Simulation summary

N12 gives CuIn₄ in C2/m, No. 12 a density of states within about 0.4 eV of the Fermi level of 0.401 states/eV per atom.

PBEsol predicts that Be at the Cu position (BeCu) (site 2 of 2) in enargite-type Cu₃S₄Sb (1 of 12 replaced) has a density of states within about 0.4 eV of the Fermi level of 0.399 states/eV per atom.

mBEEF predicts that Bi at the Fe position (BiFe) (4-fold site) in Fe₃O₄ (ferrosoferric oxide) in I4₁/amd, No. 141 (1 of 12 replaced) has a density of states within about 0.4 eV of the Fermi level of 0.481 states/eV per atom, a spin polarisation near the Fermi level of -99.55 %, a net spin moment of the cell of 51 μB and a largest spin moment on one atom of 4.059 μB.

r2SCAN gives GaLaPd in P-62m, No. 189 a density of states within about 0.4 eV of the Fermi level of 0.586 states/eV per atom.

BEEF-vdW gives a neutral Ti vacancy in Ti2Ta5 in I4/mmm (35-atom cell) a density of states within about 0.4 eV of the Fermi level of 1.292 states/eV per atom.

r²SCAN+rVV10 gives a neutral He interstitial in ScHfIrCo in F-43m (32-atom cell) a density of states within about 0.4 eV of the Fermi level of 0.352 states/eV per atom, a spin polarisation near the Fermi level of 52.03 %, a net spin moment of the cell of 8.264 μB and a largest spin moment on one atom of 1.500 μB.

EV93 predicts that Bi₂CoSc₄Zr₂ in Amm2, No. 38 has a density of states within about 0.4 eV of the Fermi level of 0.974 states/eV per atom.

PBEsol predicts that Mn at the Sc position (MnSc) (15-fold site) in Sc₅Si₃ in P6₃/mcm, No. 193 (1 of 20 replaced) has a density of states within about 0.4 eV of the Fermi level of 0.715 states/eV per atom, a spin polarisation near the Fermi level of 0.77 %, a net spin moment of the cell of 2.304 μB and a largest spin moment on one atom of 3.278 μB.